At the scalar-relativistic MP2 level, an isolated pair of neutral Na and Te atoms (lowest electronic state found, head-on collision, by centre-of-mass energy) (remark: not checked against measurements) shows an apsis of the collision at 1000 eV of 0.517 angstrom and an apsis of the collision at 3000 eV of 0.3459 angstrom.
At the PBEsol + Boltzmann transport with a constant mean free path level, tantalum nickel sulfide [Cmcm] (r²SCAN geometry, a < b < c setting) (remark: the same calculation in r2SCAN missed its lab check; without dispersion, so weakly bound layers or chains may lie too far apart; it has a gap, or nearly one, in some functional, so may be no metal; the mean Hall coefficient's sign depends on the scattering that is assumed; so anisotropic that a polycrystal's value can lie far from the mean; numerically unsure, as it hardly conducts in one direction) shows an ordinary R_H (B ∥ a, B → 0, 295 K) of 69.5 ×10⁻¹⁰ m³/C, an ordinary Hall coefficient for B ∥ b and ω_cτ ≪ 1 at 295 K (R_H < 0 for electrons) of 67.1 ×10⁻¹⁰ m³/C, an ordinary Hall coefficient R_0 in the low-field limit (T = 295 K, H ∥ c, negative for electrons) of -165 ×10⁻¹⁰ m³/C and a low-field ordinary Hall constant at 295 K, averaged over field directions (positive if hole-like) of -9.51 ×10⁻¹⁰ m³/C.
According to B3LYP-D4/C-PCM, the second transition state for hydrolysis of the In–As bond in the InAs cluster model InCl₂(H₂O)-AsH₂ in water (3 further explicit waters, in pure water, hydrolysis; at this point: In-As breaks) has an In–As distance to the leaving group of 3.637 angstrom and an imaginary-mode frequency ν_i (magnitude) of 64 cm⁻¹.
According to LAK on r²SCAN geometries, an In atom (bonded to 4 O; to 5 O without the defect; 3.88 Å from the defect) at an O vacancy (charge +2; the missing O was bonded to 1 In and 2 Ga; nearest metals Ga at 1.9 Å, Ga at 2.0 Å, In at 2.6 Å, In at 3.0 Å and Zn at 3.5 Å) in a-InGaZnO₄ (low density, 5.24 g/cc) (remark: such values missed their lab check, which had only other elements; a learned potential made the glass) has a ¹¹⁵In nuclear quadrupole coupling constant (C_Q) of -368 MHz.
According to r2SCAN, an O atom (bonded to 2 In and 1 Ga; 2.95 Å from the defect) at an O vacancy holding two H (charge 0; as two H on metals; the missing O was bonded to 3 In and 1 Ga; nearest metals Ga at 1.9 Å, In at 2.2 Å, In at 2.3 Å, In at 2.5 Å and In at 3.4 Å) in In-Ga-O in the amorphous phase (In:Ga at. ratio 2:1) (remark: such values missed their lab check; a learned potential made the glass) has a nuclear quadrupole coupling constant C_Q of ¹⁷O of 5.15 MHz and an electric field gradient asymmetry parameter of 0.44.
According to DD-r²SCAN, a Ti interstitial in germanium (net magnetization 2 μB (q = +2), 3 μB (q = +1)) (remark: such values missed their lab check) has a luminescence band width at 0 K for capture of an electron by the defect with charge +2 of 0.07 eV.
According to ωB97M-V/SMD//B3LYP-D4 with 12 explicit outer waters, aqueous [Ta(C6H5O)(OH)4(H2O)] (octahedral, singlet, ligand bound by 1 phenolic O; ligand, in any protonation state: phenolate) has a total intrinsic atomic orbital (IAO) charge on the outer waters of 0.17 e.
At the HSE06 level, Al on Hf's site in a stack of monoclinic HfO₂(001) between TaC(001) electrodes (2.2 Å from the outermost electrode layer at interface 1, site with 1 C + 5 O nearest neighbours, areal density 7.5×10¹³ cm⁻²) (remark: one site in one model; only its sign was checked against measurements) shows a shift of the metal/oxide barrier for electrons (positive toward higher effective work function) of 0.16 eV.
At the r²SCAN+rVV10 level, the etch step (*N)2(*NH)SiF + H2O(g) → (*N)2SiF(OH)···*NH2 (H2O adding across the Si-N back bond (to *NH)) on β-Si₃N₄(0001) with 6.0 × 10¹⁴ F/cm² and 6.0 × 10¹⁴ NH/cm² (A_cell = 1.50 nm²) shows a Si-O distance at the transition state (a bond that the reaction forms) of 1.83 Å, a N-H distance at the transition state (a bond that the reaction forms) of 1.31 Å, a scissile O–H bond length in the transition structure of 1.17 angstrom and a lower bound for the imaginary wavenumber at the transition state of 1074 cm⁻¹.
According to harmonic transition-state theory on r²SCAN+rVV10//rev-vdW-DF2, the reaction CH3C(CH)O* → CH3C(C)O* + H* on Ru(10-15) (remark: the same calculation in rev-vdW-DF2 missed its lab check on barriers) has a decadic logarithm of the forward rate coefficient in s⁻¹ at 200 °C of 13.0, a decadic logarithm of the forward rate coefficient in s⁻¹ at 300 °C of 13.1, a decadic logarithm of the forward rate coefficient in s⁻¹ at 400 °C of 13.1 and a log10(k_rev/s⁻¹) at 300 °C, per site at unit coverages of 3.9.
At the rev-vdW-DF2//r²SCAN+rVV10 level, the reaction SiMe3(NMe2) → SiMe3* + NMe2* (SiMe3(NMe2) = (dimethylamino)trimethylsilane) on bare W(110) (1.13 nm² cell) (remark: not checked against measurements) shows a ΔE, separated reactants → adsorbed products of -2.18 eV.
At the LAK on r²SCAN geometries level, an O atom (bonded to 4 Ga; to 3 Ga without the defect; 2.31 Å from the defect) at an O vacancy holding one H (charge +1; as H on metal; the missing O was bonded to 3 Ga; nearest metals Ga at 1.8 Å, Ga at 2.0 Å, Ga at 2.3 Å, Ga at 3.1 Å and Ga at 3.2 Å) in amorphous Ga₂O₃ (a-Ga₂O₃) (remark: such values missed their lab check; a learned potential made the glass) shows a nuclear quadrupole coupling constant C_Q of ¹⁷O of 3.22 MHz.